{"compound": "amorphous InGaZnO4 of low density (4.75 g/cm³)", "system": "Zn atom (bonded to 4 O; 2.93 Å from the defect) at interstitial H (charge -1; as H on metal; nearest metals Zn at 1.7 Å, In at 1.8 Å, Zn at 2.9 Å, In at 3.2 Å and Ga at 3.3 Å)", "method": "HSE06 on r2SCAN geometries", "remark": "such values missed their lab check; a learned potential made the glass; usually not the lowest form at this charge", "⁶⁷Zn NQCC (C_Q) [MHz]": 33.5}